First-principles data

crystal  symmetry  case  theory  remark  result  lab value
Sr2SnTe3  Immm  -  DFT-PBEsol  -  lowest optical phonon at the zone centre (negative if imaginary) -37.32 cm⁻¹  -
CSi$_{11}$  Pmm2  -  PET-OMAD-S (machine-learned potential)  -  formation energy 0.09 eV per atom  -
RbCsMgBrCl3  I4mm  +2% biaxial strain in the (001) plane  PET-OMAD-S (machine-learned potential)  -  lowest optical phonon at the zone centre (negative if imaginary) 44.91 cm⁻¹  -
O$_2$P$_2$S$_3$Sr$_2$  C2/m  -  MACE-MPA-0+D3(BJ) (machine-learned potential)  without LO-TO splitting  highest zone-center phonon 868 cm⁻¹  -
Bi$_3$SbSe$_2$Te$_4$  R3m  -1.5% uniaxial strain along [1-100]  GFN1-xTB (tight binding)  -  volume 28.5 Å³ per atom  -
CaI$_6$MgV  P312  -  r²SCAN+D3(BJ)-ATM  -  largest spin moment on one atom 2.791 μB; energy of mixing from Mg2VI6 and Ca2VI6 in the P-31m structure 4.795 meV/atom  -
AgO$_2$Rb  C2/c  -  r²SCAN+D3(BJ)  -  static dielectric constant 6.1  -
Si  C2/m  -1% uniaxial strain along [100]  PET-OMat-S (machine-learned potential)  -  mean lattice thermal conductivity at 300 K 57.51 W/(m K); mean lattice thermal conductivity at 300 K with a single isotope of each element 59.58 W/(m K)  unstrained Si (diamond cubic, Fd-3m): thermal conductivity = 150 W/(m K) (300 K)
Ge4SSeTe2  R3m  -1.5% biaxial strain in the (0001) plane  DFT-r2SCAN  -  volume 25.0 Å³ per atom  -
CuRuTi$_4$  P4/mmm  -  optPBE-vdW  -  density of states within about 0.2 eV of the Fermi level 0.762 states/eV per atom  -
F$_6$PbSr  R-3  -  MN12-SX  -  calculated smallest direct gap 5.499 eV  -
As$_4$Ba$_3$Cd$_2$Hg$_2$  P-3m1  -  MACE-MPA-0 (machine-learned potential)  -  formation energy -0.64 eV per atom  -